DFT results

Crystal, Symmetry, Case, Theory, Remark, Result
calcium peroxide, No. 15, "(001) biaxial strain, ε = -4.5%", HSE, -, "calculated direct gap E_g,dir 5.210 eV"
CuO3Ta, No. 12, -, r2SCAN+D3(BJ), -, formation energy from the elements -2.25 eV per atom
Ti3NiPd2Ge3, Amm2, "+4.5% uniaxial strain along [100], other dimensions held", r2SCAN+SOC, -, "density of states within about 0.2 eV of the Fermi energy 0.569 states/eV per atom; E(ε) − E(0) 20.63 meV per atom; σ (uniaxial, tension positive) 9.566 GPa"
CHf2N3Nb2, No. 99, -, PET-OMAD-S (machine-learned potential), -, formation energy from the elements -1.44 eV per atom
Hg6SeTe5, Pmm2, -, r²SCAN, -, atomic volume 34.5 Å³/atom
TiAuGa2, P4/mmm, -, r2SCAN+SOC, -, atomic volume 15.8 Å³/atom
Cu3In, No. 221, cell parameters taken from Ag3In, r2SCAN+SOC, -, density of states within about 0.2 eV of the Fermi energy 0.346 states/eV per atom; Fermi velocity averaged over the Fermi surface 10.60 10⁵ m/s
NbVW, No. 74, -, GGA-PBEsol, without LO-TO splitting, top zone-centre optical mode 397 cm^-1